Q: What does HSE give for interstitial silver in m-HfO2 (charge 0, spin 1/2, about C1 symmetry, nucleus: Hf with 7 O at 2.09 to 2.32 Å and 1 Ag at 2.57 Å, 2.57 Å from the atom with the most spin) (remark: hardly checked against measurements for such a metal; this charge is never the stable one; the orbital term is left out, and may be large; the isotropic part lacks core polarization)?
A: The principal ¹⁷⁷Hf hyperfine value (smallest in size) is 3.86 MHz, the principal ¹⁷⁷Hf hyperfine value (middle in size) is 6.08 MHz and the principal ¹⁷⁷Hf hyperfine value (largest in size) is 25.9 MHz.

Q: What does ωB97M-V/SMD//B3LYP-D4 with no outer waters give for aqueous [Cu(C2H3O2)3]²⁻ (distorted T-shaped, singlet, ligand bound by 3 carboxyl O; ligand, in any protonation state: acetate)?
A: The lowest Wiberg bond order from Cu to the ligand's carboxyl O is 0.07 and the highest Wiberg bond order from Cu to the ligand's carboxyl O is 0.21.

Q: What does DD-r2SCAN give for interstitial oxygen in hexagonal La2O3 (#164) (net magnetization 0 μB (q = 0), 1 μB (q = -1), metastable geometry for q = 0) (remark: a lower electronic state was found; one charge is never the lowest (negative U); such values missed their lab check)?
A: The relaxation energy (charge 0, from the geometry of charge -1) is 2.95 eV.

Q: What does r2SCAN-D4/SMD//B3LYP-D4 give for the aqueous cleavage of the Si-N bond of SiF3-N(SiH3)2 (a cluster model of silicon nitride) by two HF (3 further explicit waters, etchant at 1 mol/L, its parts already together, an alternative to the lowest path found, associative path) (remark: this method missed its lab check; ωB97M-V's Si-N barriers are far below those from measured etch rates)?
A: The Gibbs energy barrier at 25 °C (largest rise from the reactants or any minimum reached first) is 32.8 kJ/mol.

Task: estimate the r2SCAN ΔSCF on r2SCAN+rVV10 geometries result for a C atom (in C2H6N; bonded to 2 H and N, and to N of the surface) of reacted Sn(NMe2)4 (split into C4H12N2Sn (on Al and N), C2H6N (on Al and N) and C2H6N (on Al)) on bare AlN(10-10) (coverage 0.59 per nm²) (remark: not checked against measurements; other products may be lower).
Answer: core-level C 1s binding-energy shift (relative to C bonded to 3 H and N in gaseous Sn(NMe2)4) 0.74 eV, initial-state part of the C 1s shift (relative to C bonded to 3 H and N in gaseous Sn(NMe2)4) 2.36 eV and final-state (screening) part of the C 1s shift (relative to C bonded to 3 H and N in gaseous Sn(NMe2)4) -1.62 eV

Task: estimate the HSE06 on r2SCAN+rVV10 geometries result for wurtzite AlN with Ca on 4.17% of the cation sites and Sn on 4.17% of the cation sites (stress-free, one quasi-random Al44Ca2Sn2N48 cell, lowest unconstrained path found for polarization reversal in 48 formula units).
Answer: calculated band gap (at the transition state) 4.1 eV

Q: What does RPBE on rescaled PBEsol geometries give for a large monolayer island on the (111) surface of Pt (Fm-3m) (unreconstructed, Wulff shape at 0 K from the A step (close-packed, with a square microfacet), the B step (close-packed, with a triangular microfacet) and the open step along [11-2]) (remark: the same calculation in r2SCAN+rVV10 missed its lab check)?
A: The ratio of the island's greatest width to its least is 1.15, the share of the island's perimeter (taken by the A step) is 14 %, the share of the island's perimeter (taken by the B step) is 86 % and the share of the island's perimeter (taken by the open step along [11-2]) is 0.0 %.

Task: estimate the r2SCAN+rVV10 on rescaled rev-vdW-DF2 geometries result for outward diffusion of H at the Si-terminated MnP-type RhSi(011) surface (axes b < a < c, the most weakly bound atom of an adsorbed layer of 10.1 H atoms/nm² (8 per cell), with the others left on the surface, from its most stable site 2.15 to 4.3 Å deep to that up to 2.15 Å deep) (remark: not checked against measurements).
Answer: overall barrier (without zero-point energy) 0.37 eV

Task: estimate the LAK on r2SCAN geometries result for an O atom (bonded to 4 In; 3.77 Å from the defect) at interstitial H (charge -1; as a hydroxyl; nearest metals Zn at 2.4 Å, In at 2.6 Å, In at 2.7 Å, In at 3.0 Å and In at 3.3 Å) in amorphous In-Ga-Zn oxide (In:Ga:Zn = 4:1:1) (remark: such values missed their lab check; a learned potential made the glass; metals trap two of the electrons, and in HSE06 such forms are almost never as stable as charge +1; includes a lasting rearrangement of the glass).
Answer: quadrupole coupling C_Q of ¹⁷O -0.83 MHz

Task: estimate the HSE result for an N vacancy plus F close to the interface between Al2O3 and the (0001) face of Al0.25Ga0.75N (at a depth of 4.0 Å in Al0.25Ga0.75N, measured from interface 1 between its Ga face (0001) and Al2O3) (remark: one site in one model; this method missed its lab check).
Answer: transition level above valence band of Al0.25Ga0.75N (+2/0) 2.50 eV

Task: estimate the TASK result for a near-interface In vacancy at Al2O3 on cation-terminated In0.5Ga0.5As(001) (3.3 Å into the In0.5Ga0.5As from interface 2, the lower cation-terminated (001) face of In0.5Ga0.5As against Al2O3, at a site bonded to 4 As) (remark: one site in one model; one charge is only metastable; the defect moves or rebonds away from this site; the same calculation in HSE06 missed its lab check).
Answer: transition level above valence band of In0.5Ga0.5As (+2/+1) -0.59 eV

Task: estimate the r2SCAN ΔSCF on r2SCAN+rVV10 geometries result for a Ti atom (in I2Ti; bonded to 2 I, and to 2 O of the surface) of the adsorbed product of the step O-H* + O-TiI3* → (O)2TiI2* + HI (earlier: TiI4 binds at O-H and loses I as HI) on TiO2(001) (anatase, hydroxylated, terminal OH at 4.7 nm⁻²) (coverage = 0.78/nm2) (remark: its lab check passed, but had no case like this; the real surface's full reconstruction is left out; the product may have lower forms; less sure for a transition metal in a compound).
Answer: core-level Ti 2p3/2 binding-energy shift (relative to the substrate's own line) -0.97 eV, initial-state part of the Ti 2p3/2 shift (relative to the substrate's own line) -0.94 eV and final-state (screening) part of the Ti 2p3/2 shift (relative to the substrate's own line) -0.03 eV